Computed values

Task: estimate the transition-state theory on ωB97M-V//r2SCAN+rVV10 result for MoOF4 adsorbed on a-MoO3 with 4.1 OH/nm² (Mo native oxide model) (1.46 nm² supercell, gas pressure 10 Pa) (remark: not checked against measurements; one patch of a glass that a learned potential made).
Answer: common logarithm of the fraction of sites occupied by the intact molecule at equilibrium at 250 °C, disregarding reactions -4.9

Task: estimate the rev-vdW-DF2//r2SCAN+rVV10 result for the reaction CH3* + H* → CH2* + H2(g) (elimination from an adsorbed fragment; the group's H leaves with the other site's H, and its C atom bonds to that site) at an atom of a step's edge and a top atom bonded to it (Si-CH3 and C-H) on stepped 4H-SiC(000-1) surface with bilayer steps, H-terminated except at the reaction site (in-plane supercell area 2.62 nm²) (remark: not checked against measurements).
Answer: activation energy E_a 4.36 eV and reverse barrier height with respect to the products in their adsorbed state 1.35 eV

Task: estimate the optB88-vdW//rev-vdW-DF2 result for the elementary step SiH2F2* + * → SiH2F* + F* on Mo3Si(110) with Si termination (remark: the same calculation in rev-vdW-DF2 missed its lab check).
Answer: transition-state energy relative to the adsorbed reactant 0.72 eV and apparent activation energy relative to the gas-phase reactant -0.62 eV

Q: What does B3LYP-D4/C-PCM give for the second transition state in the aqueous cleavage of the Si-C bond of Si(OH)F2-CH2SiH3 (a cluster model of SiC or SiCO) by water (3 further explicit waters, in pure water, associative path; at this point: Si-C breaks and 2 H transfers)?
A: The Si(central)–C(leaving) bond length is 2.031 angstrom and the magnitude of the imaginary vibrational frequency is 655 1/cm.

Q: What does rev-vdW-DF2 give for the elementary step *SiO → *O + *Si on the Al/Rh-terminated (110) surface of RhAl (remark: this method missed its lab check)?
A: The transition-state energy relative to the adsorbed reactant is 0.68 eV and the apparent activation energy relative to the gas-phase reactant is -2.10 eV.

Task: estimate the harmonic transition-state theory on optB88-vdW//rev-vdW-DF2 result for the reaction C2* → 2 C* on Al/Sc-terminated Al3Sc(111) (remark: the same calculation in rev-vdW-DF2 missed its lab check on barriers; the surface itself rearranges).
Answer: decadic logarithm of the forward rate coefficient in s⁻¹ at 200 °C -0.3, decadic logarithm of the forward rate coefficient in s⁻¹ at 300 °C 2.0 and decadic logarithm of the forward rate coefficient in s⁻¹ at 400 °C 3.7

Task: estimate the r2SCAN + transition-state theory with a kT/h prefactor result for a near-interface Si dangling-bond defect backed by one Si and two O in SiO2 on Si(110) (1.4 Å into the amorphous SiO2 from interface 1, total charge 0, reaction: Si-H + H′2 → Si-H′ + HH′) (remark: one path at one site in one model; the same calculation in HSE06 missed its lab check).
Answer: log10 of the zero-point-energy-corrected forward reaction frequency in Hz (s⁻¹) at 125 °C -10.9, log10 of the zero-point-energy-corrected forward reaction frequency in Hz (s⁻¹) at 400 °C -0.9, common logarithm of the zero-point-corrected back-reaction rate in s⁻¹ at 125 °C -17.2 and common logarithm of the zero-point-corrected back-reaction rate in s⁻¹ at 400 °C -4.7

Task: estimate the transition-state theory with Eckart tunneling on PBE0-D3(BJ)//ωB97X-D3(BJ) result for the gas-phase reaction Si(CH3)3(N(CH3)2) + SiCl(OSiH3)3 → SiCl(CH3)3 + Si(OSiH3)3(N(CH3)2) (second reactant: a molecular model of a chloride; surface modeled: silica) (remark: not checked against measurements; part of the path wasn't followed, so the barrier may be higher).
Answer: log10 of the high-pressure-limit rate constant (cm³ molecule⁻¹ s⁻¹) at 100 °C -33.2, log10 of the high-pressure-limit rate constant (cm³ molecule⁻¹ s⁻¹) at 200 °C -30.2, log10 of the high-pressure-limit rate constant (cm³ molecule⁻¹ s⁻¹) at 300 °C -28.2 and log10 of the high-pressure-limit rate constant (cm³ molecule⁻¹ s⁻¹) at 400 °C -26.7